Simulation summary

- Ge(100)-(2×1) passivated with one Cl per dimer atom (two per dimer), 1.28 nm² supercell: HSE06//r²SCAN+rVV10 valence band edge of the top half of the slab, referenced to the vacuum level -6.65 eV, conduction band minimum of the slab's upper half relative to vacuum -4.92 eV